{"formula": "bare, unpassivated (001) surface of the C54 polymorph of TiSi2", "case": "surface Ti atom (bonded to H and 8 Si, and to Si of the adsorbate; 0.1 Å below the adsorbate-free surface's top heavy atom; one of 2 alike) beside reacted Si2H6 (split into 2 × SiH3 (on Si and Ti)), coverage 0.64 per nm²", "xc": "r2SCAN+rVV10", "remark": "the thin slab distorts; the surface is metastable, as it has a lower form; other products may be lower", "r(Ti-H) [Å]": 1.98, "shortest Ti–Si bond length [Å]": 2.52, "largest bonded Ti–Si distance [Å]": 2.85, "length of the Ti-Si bond to the adsorbed species [Å]": 2.59}
{"formula": "B4 ZnO", "case": "nitrogen substitutional on oxygen adjacent to a vacancy on the oxygen sublattice (NO–VO), charge 0, spin 1/2, about Cs symmetry, nucleus: Zn with 1 N at 1.87 Å and 2 O at 1.96 Å, 3.39 Å from the atom with the most spin", "xc": "r2SCAN on HSE06 geometries", "remark": "this charge is never the stable one; the isotropic part lacks core polarization", "a_iso(⁶⁷Zn) [MHz]": -23.0, "axial hyperfine parameter b(⁶⁷Zn) (where A∥ = a + 2b) [MHz]": 3.47}
{"formula": "Ru(0001), with a quarter layer of O in hcp hollows (2×2)", "case": "surface Ru atom (bonded to O and 9 Ru, and to C and F of the adsorbate; 1.0 Å below the adsorbate-free surface's top heavy atom) beside reacted CF2 (split into CF (on Ru) and F (on Ru)), coverage 0.99 per nm²", "xc": "PBEsol ΔSCF on r2SCAN+rVV10 geometries", "remark": "its lab check passed, but had no case like this; other products may be lower", "Ru 3d5/2 core-level binding energy relative to EF (calibrated against one experimental peak) [eV]": 280.29, "ΔEB(Ru 3d5/2) relative to the substrate line [eV]": 0.30}
{"formula": "C_N substitutional defect at the 180° DW on (21-30) in wz-AlN", "case": "an IDB* with a kink every 2½ cells, whose step moves those kinks, at +2% biaxial strain across the polar axis, charge -1, one defect per 82 Å² of wall", "xc": "r2SCAN on r2SCAN+rVV10 geometries", "remark": "not checked against measurements; uncorrected for its images' field, which can attract the wall", "energy barrier for the domain wall to step through the defect in the easier direction [eV]": 0.688, "harder-direction activation barrier for a domain-wall step across the defect [eV]": 0.690, "overall energy barrier for the domain wall to pass the defect, easier direction [eV]": 0.868, "overall activation energy for the domain wall to cross the defect, harder direction [eV]": 0.882}